{"compound": "Fr2Te", "space_group": "Fm-3m", "method": "r2SCAN+rVV10", "average Bader volume of Fr [Å³]": 48.7, "average Bader volume of Te [Å³]": 65.2}
{"compound": "Zr4RhCd", "space_group": "P4/mmm", "method": "r2SCAN", "average Bader volume of Zr [Å³]": 19.1, "average Bader volume of Rh [Å³]": 23.5, "average Bader volume of Cd [Å³]": 25.7}
{"compound": "Tl2CuCdCl6", "space_group": "I4/m", "method": "r2SCAN+U+rVV10", "average Bader volume of Tl [Å³]": 30.2, "average Bader volume of Cu [Å³]": 10.9, "average Bader volume of Cd [Å³]": 15.4, "average Bader volume of Cl [Å³]": 27.0}
{"compound": "C4H5EuN2O7S", "space_group": "P21/c", "method": "r2SCAN+rVV10", "average Bader volume of Eu [Å³]": 14.7, "average Bader volume of C [Å³]": 7.9, "average Bader volume of O [Å³]": 16.1, "average Bader volume of N [Å³]": 13.9, "average Bader volume of H [Å³]": 3.5, "average Bader volume of S [Å³]": 3.5}
{"compound": "Hf4Ru3Rh", "space_group": "I4/mmm", "method": "r2SCAN", "average Bader volume of Hf [Å³]": 12.9, "average Bader volume of Ru [Å³]": 21.0, "average Bader volume of Rh [Å³]": 20.6}
{"compound": "Ca2Ag2F7", "space_group": "C2/m", "method": "r2SCAN", "average Bader volume of Ag [Å³]": 20.0, "average Bader volume of Ca [Å³]": 12.6, "average Bader volume of F [Å³]": 17.5}
{"compound": "CaCuMnTe3", "space_group": "P21/m", "method": "r2SCAN+rVV10", "average Bader volume of Ca [Å³]": 14.6, "average Bader volume of Cu [Å³]": 14.6, "average Bader volume of Mn [Å³]": 13.2, "average Bader volume of Te [Å³]": 36.8}
{"compound": "Sr4Pd2Zn", "space_group": "Cm", "method": "r2SCAN", "average Bader volume of Sr [Å³]": 25.8, "average Bader volume of Pd [Å³]": 41.2, "average Bader volume of Zn [Å³]": 43.2}
{"compound": "HoPt4In", "space_group": "F-43m", "method": "r2SCAN", "average Bader volume of Ho [Å³]": 14.9, "average Bader volume of Pt [Å³]": 18.9, "average Bader volume of In [Å³]": 17.7}
{"compound": "Pu2H2TeSe", "space_group": "P-3m1", "method": "r2SCAN", "average Bader volume of Pu [Å³]": 20.1, "average Bader volume of H [Å³]": 7.4, "average Bader volume of Te [Å³]": 32.9, "average Bader volume of Se [Å³]": 27.2}
{"compound": "Ca2IrPt3Ge4", "space_group": "P-4m2", "method": "r2SCAN", "average Bader volume of Ca [Å³]": 13.2, "average Bader volume of Ir [Å³]": 22.1, "average Bader volume of Pt [Å³]": 24.0, "average Bader volume of Ge [Å³]": 15.8}
{"compound": "Zr2Ir3Ga", "space_group": "P63/mmc", "method": "r2SCAN", "average Bader volume of Zr [Å³]": 13.5, "average Bader volume of Ir [Å³]": 20.3, "average Bader volume of Ga [Å³]": 11.7}
{"compound": "Ca2NiPtP2", "space_group": "Pmc21", "method": "r2SCAN", "average Bader volume of Ca [Å³]": 13.2, "average Bader volume of Ni [Å³]": 16.6, "average Bader volume of Pt [Å³]": 25.0, "average Bader volume of P [Å³]": 22.0}
{"compound": "Ba3Ge4P6", "space_group": "P21/m", "method": "r2SCAN+rVV10", "average Bader volume of Ba [Å³]": 26.9, "average Bader volume of Ge [Å³]": 17.8, "average Bader volume of P [Å³]": 29.2}
{"compound": "Ba2Sn2Sb2As", "space_group": "C2/m", "method": "r2SCAN+rVV10", "average Bader volume of Ba [Å³]": 29.1, "average Bader volume of Sn [Å³]": 28.2, "average Bader volume of Sb [Å³]": 43.1, "average Bader volume of As [Å³]": 34.5}
{"compound": "Gd2ThP3", "space_group": "Immm", "method": "r2SCAN", "average Bader volume of Gd [Å³]": 17.6, "average Bader volume of Th [Å³]": 22.1, "average Bader volume of P [Å³]": 29.4}
{"compound": "NiRuSn4", "space_group": "I4/mcm", "method": "r2SCAN", "average Bader volume of Ni [Å³]": 14.4, "average Bader volume of Ru [Å³]": 18.4, "average Bader volume of Sn [Å³]": 20.9}
{"compound": "AgHgCdCl5", "space_group": "C2/c", "method": "r2SCAN+rVV10", "average Bader volume of Ag [Å³]": 23.1, "average Bader volume of Hg [Å³]": 24.2, "average Bader volume of Cd [Å³]": 15.6, "average Bader volume of Cl [Å³]": 30.4}
{"compound": "La6Au5Zn", "space_group": "Immm", "method": "r2SCAN", "average Bader volume of La [Å³]": 23.2, "average Bader volume of Au [Å³]": 31.5, "average Bader volume of Zn [Å³]": 25.4}
{"compound": "Sc5ZrRh6", "space_group": "Cmmm", "method": "r2SCAN", "average Bader volume of Sc [Å³]": 10.1, "average Bader volume of Zr [Å³]": 13.1, "average Bader volume of Rh [Å³]": 22.9}
{"compound": "Cs2MoO2S2", "space_group": "P21/c", "method": "r2SCAN+rVV10", "average Bader volume of Cs [Å³]": 36.3, "average Bader volume of Mo [Å³]": 13.1, "average Bader volume of O [Å³]": 19.5, "average Bader volume of S [Å³]": 36.1}
{"compound": "MgMn4GaC2", "space_group": "P-6m2", "method": "r2SCAN", "average Bader volume of Mg [Å³]": 7.0, "average Bader volume of Mn [Å³]": 13.4, "average Bader volume of Ga [Å³]": 16.7, "average Bader volume of C [Å³]": 9.8}
{"compound": "Ti2NiRu", "space_group": "P4/mmm", "method": "r2SCAN", "average Bader volume of Ti [Å³]": 9.7, "average Bader volume of Ni [Å³]": 16.0, "average Bader volume of Ru [Å³]": 20.6}
{"compound": "Cs2CrPu2Se6", "space_group": "C2/m", "method": "r2SCAN+rVV10", "average Bader volume of Cs [Å³]": 38.1, "average Bader volume of Cr [Å³]": 11.4, "average Bader volume of Pu [Å³]": 20.7, "average Bader volume of Se [Å³]": 35.4}
{"compound": "Mg2MnAu9", "space_group": "P4/mmm", "method": "r2SCAN", "average Bader volume of Mg [Å³]": 5.6, "average Bader volume of Mn [Å³]": 11.3, "average Bader volume of Au [Å³]": 20.5}
{"compound": "Ca2La2In2N", "space_group": "I41/amd", "method": "r2SCAN", "average Bader volume of Ca [Å³]": 15.6, "average Bader volume of La [Å³]": 25.2, "average Bader volume of In [Å³]": 43.0, "average Bader volume of N [Å³]": 16.5}
{"compound": "Sr4Bi2O9", "space_group": "P21/c", "method": "r2SCAN", "average Bader volume of Sr [Å³]": 16.7, "average Bader volume of Bi [Å³]": 12.9, "average Bader volume of O [Å³]": 15.4}
{"compound": "Mg4PtAu2", "space_group": "R-3m", "method": "r2SCAN", "average Bader volume of Mg [Å³]": 6.2, "average Bader volume of Pt [Å³]": 28.7, "average Bader volume of Au [Å³]": 37.9}
{"compound": "CaCu8Sb4", "space_group": "I4/m", "method": "r2SCAN", "average Bader volume of Ca [Å³]": 15.6, "average Bader volume of Cu [Å³]": 13.4, "average Bader volume of Sb [Å³]": 27.7}
{"compound": "Rb3(B12H12)At", "space_group": "R-3m", "method": "r2SCAN", "average Bader volume of Rb [Å³]": 29.3, "average Bader volume of B [Å³]": 6.8, "average Bader volume of H [Å³]": 11.6, "average Bader volume of At [Å³]": 55.7}
{"compound": "KWCl6", "space_group": "C2/c", "method": "r2SCAN+U+rVV10", "average Bader volume of K [Å³]": 22.1, "average Bader volume of W [Å³]": 11.6, "average Bader volume of Cl [Å³]": 28.4}
{"compound": "Fe3GaAs", "space_group": "P-6m2", "method": "r2SCAN", "average Bader volume of Fe [Å³]": 11.7, "average Bader volume of Ga [Å³]": 14.3, "average Bader volume of As [Å³]": 20.6}